Computed values

With ωB97M-V//ωB97X-D3(BJ), we obtain for the gas-phase dissociative electron attachment e⁻ + Zr(OtBu)2 → Zr(OtBu)⁻ + OtBu (remark: not checked against measurements; spin-contaminated) a thermochemical threshold energy at 0 K of 4.67 eV.
With PBEsol + Landauer transport, we obtain for C in fcc Rh (at the Σ3 (112)[1-10] STGB) (interstitial, 1.41 solute atoms/nm²) (remark: the same calculation in r2SCAN missed its lab check on pure metals' clean boundaries; may not be converged) a specific resistance added to the clean boundary's of -0.003 fΩ m², a specific resistance of 0.383 fΩ m², a mean electron reflection probability of 46.7 % and a Landauer conductance per area of 1.222 ×10¹⁵ S/m².